First-principles data

Task: estimate the unimolecular rate theory on ωB97M(2)//PBE0-D3(BJ) result for gaseous PhEt (10 Pa in 100 Pa of N2, PhEt: ethylbenzene) (remark: the same calculation in ωB97M-V missed its lab check on main-group rates; faster routes may be missing).
Answer: log10 of an upper bound on the total one-step unimolecular decomposition rate in s⁻¹ (100 °C) -28.3, log10 of an upper bound on the total one-step unimolecular decomposition rate in s⁻¹ (200 °C) -18.4, log10 of an upper bound on the total one-step unimolecular decomposition rate in s⁻¹ (300 °C) -11.9, log10 of an upper bound on the total one-step unimolecular decomposition rate in s⁻¹ (400 °C) -7.3 and temperature at which an upper bound on the total one-step unimolecular decomposition rate reaches 0.01 s⁻¹ 570 °C

Task: estimate the PBE0-D3(BJ)/SMD//B3LYP-D4 result for the aqueous In(OH)₂(H₂O)-NH₂ + HBr reaction (In–N cleavage, InN cluster model) (3 additional explicit water molecules, 1 M preassociated etchant, incoming ligand binds to the metal first) (remark: this method missed its lab check; the change with temperature is unreliable; the metal has fewer neighbors than in many solids, so may react far more easily than its film; the metal may hold too few waters; ωB97M-V's barriers on metals are below measured ones).
Answer: log10 of the Eyring rate per bond in s⁻¹ (80 °C, 1 mol/L of preassociated etchant) 6.2

Q: What does r2SCAN+rVV10 on rescaled r2SCAN geometries give for migration of the boron interstitial in titanium (Ti) in #194 (remark: the same calculation in r2SCAN missed its lab check on diffusivities)?
A: The migration barrier for diffusion within the (001) plane (without zero-point energy) is 1.27 eV and the migration barrier for diffusion within the (001) plane (with zero-point energy from r2SCAN) is 1.24 eV.

Q: What does DFT-LDA give for wurtzite GaN doped with 8.33% B on the cation sites (zero external stress, single Ga₄₄B₄N₄₈ SQS cell, concerted ferroelectric switching via layered hexagonal geometry) (remark: the same calculation in r2SCAN+rVV10 missed its lab check; real films switch at far lower fields)?
A: The intrinsic coercive field from the path's steepest slope (forward) is 38.7 MV/cm and the intrinsic coercive field from the path's steepest slope (backward) is 39.0 MV/cm.

Q: What does transition-state theory on r2SCAN+rVV10 give for the reaction O-[C4H12NSi]* + Ta(NMe2)5 → O-Ta(NMe2)4* + [C4H12NSi]NMe2 (Ta(NMe2)5 = pentakis(dimethylamido)tantalum) at a full inhibitor layer of bis(dimethylamino)dimethylsilane (bound by SiMe2(NMe2)2 + H* → SiC4H12N* + C2H7N; 2.1 per nm²) on a-SiO₂ with an OH site density of 4.1 sites/nm² (1.45 nm² surface unit cell, gas-phase pressure of 10 Pa) (remark: not checked against measurements; a higher saddle may lie on the way; an unconfirmed saddle; one patch of a glass that a learned potential made; the slab has a lower form; with estimated vibrations)?
A: The log10 of the prefactor of the reaction from the adsorbed state in s⁻¹ (250 °C) is 9.9 and the log10 of the rate constant of the reaction from the adsorbed state in s⁻¹ (250 °C) is -23.0.

Q: What does HSE06//r2SCAN+rVV10 give for the originally bare (0001) face of alpha-Al₂O₃ with 2.9 oxygen atoms removed per square nanometer and 2 Br put in place of each (in-plane supercell area: 1.37 nm2) (remark: a rebuilt layer, which a real surface needn't reach)?
A: The shift of the vacuum level from the unmodified surface (against the potential deep in the slab) is 3.15 eV.

Q: What does HSE give for the arsenic interstitial in boron nitride (BN) in #216 (net charge -1 e) (remark: from a small supercell, whose images affect the defect strongly)?
A: The distance from As to B (the 2 nearest B) is 1.83 Å, the stretching force constant between As and B (the 2 nearest B) is 26.3 eV/Å², the distance from As to B (the 3rd nearest B) is 1.84 Å, the stretching force constant between As and B (the 3rd nearest B) is 24.0 eV/Å², the distance from As to B (the 4th nearest B) is 1.85 Å and the stretching force constant between As and B (the 4th nearest B) is 23.7 eV/Å².

Task: estimate the r2SCAN+rVV10 result for P21/c HfO₂ (coherent with the (101) plane of the polar phase at -1% biaxial strain, in its own most stable orientation) (remark: the monoclinic phase is strongly distorted).
Answer: monoclinic angle 95.0 degrees, volume per cation site 34.99 Å³ and mean in-plane stress (positive if tensile) 1.0 GPa

Q: What does HSE06 (partly with r2SCAN force constants) + T-matrix and Boltzmann transport give for the sodium interstitial in germanium-I (q = +1, defect density 1×10²⁰ cm⁻³, without phonon-carrier scattering) (remark: the same calculation in r2SCAN missed its lab check on dopants that give free carriers)?
A: The lattice thermal conductivity at 300 K (free paths limited by boundaries to 20 nm) is 6.82 W/(m K), the lattice thermal conductivity at 300 K (free paths limited by boundaries to 100 nm) is 14.2 W/(m K) and the lattice thermal conductivity at 300 K (free paths limited by boundaries to 1000 nm) is 27.6 W/(m K).

Task: estimate the RPBE result for Al₂Sc intermetallic in #227 (remark: not checked against measurements).
Answer: Schottky defect formation energy per formula unit (defects far apart) 4.62 eV, antisite pair formation energy (defects far apart) 2.75 eV, Al Frenkel pair formation energy (defects far apart) 4.98 eV and Sc Frenkel pair formation energy (defects far apart) 7.01 eV

Q: What does RPBE//rev-vdW-DF2 give for the reaction SiH2N(C(CH3)(NCH3))(CH3)* → Me-amd* + SiH2* on Si-terminated IrSi(011) (axes b < a < c) (Me-amd: N,N'-dimethylacetamidinate) (remark: not checked against measurements)?
A: The reaction energy (each species adsorbed separately) is -0.21 eV.

Q: What does r2SCAN+rVV10 give for vacancy-compensated La-doped Pca2₁ Hf₀.₅Zr₀.₅O₂, La on 6.25% of cation sites and vacancies on 1.56% of O sites (polar-phase (111) in-plane lattice, ε_∥ = +1%, this phase in its lowest-energy epitaxial orientation, single quasirandom Hf₁₅Zr₁₅La₂O₆₃ supercell)?
A: The mean Bader charge of La is 2.14 e, the mean Bader charge of Hf is 2.73 e, the mean Bader charge of Zr is 2.68 e and the mean Bader charge of O is -1.36 e.

Task: estimate the ωB97X-D3(BJ) result for gaseous CuCl(NCMe)⁺ (doublet, cation of: (acetonitrile)chlorocopper).
Answer: Cu-Cl distance 2.045 Å, Cu-N distance 1.893 Å and Cl-Cu-N angle 165 degrees

Task: estimate the r²SCAN result for an O atom (neighbours Ga at 1.83 Å (which has 3 O), Zn at 1.99 Å (4 O), In at 2.11 Å (5 O); 2.91 Å from the defect) at an O vacancy (charge +1; the missing O was bonded to 1 In, 1 Ga and 2 Zn; nearest metals Ga at 1.9 Å, Zn at 2.0 Å, Zn at 2.3 Å, In at 2.5 Å and Zn at 3.0 Å) in amorphous InGaZnO4 (cooled at 3 K/ps) (remark: a learned potential made the glass; this form is never the stable one in HSE06).
Answer: net s spin on the atom (in its PAW sphere) 0.007 electrons and net p spin on the atom (in its PAW sphere) 0.068 electrons

Task: estimate the HSE06 ΔSCF result for an O atom (bonded to 2 Si at 1.62 to 1.63 Å with an angle of 137°; 5.7 Å into the amorphous SiO2 from the interface) in a stack of SiO₂/relaxed Si₀.₅Ge₀.₅(001) (remark: atoms' shifts narrowly missed their lab check; one small model of the interface; the alloy is an ordered stand-in).
Answer: core-level O 1s binding-energy shift (relative to the mean line inside the amorphous SiO2) -0.01 eV

Task: estimate the harmonic transition-state theory on rev-vdW-DF2 result for the reaction Mo((CH3)3CN)N* → Mo((CH3)3CN)* + N* on Mo/N-terminated β-Mo2N(001) (remark: this method missed its lab check on barriers; the program warned about an electronic state).
Answer: log10 of the forward rate constant in s⁻¹ (200 °C) 1.9, log10 of the forward rate constant in s⁻¹ (300 °C) 3.8, log10 of the forward rate constant in s⁻¹ (400 °C) 5.2 and log10 of the backward rate constant in s⁻¹ (300 °C, per site at unit coverages) 6.1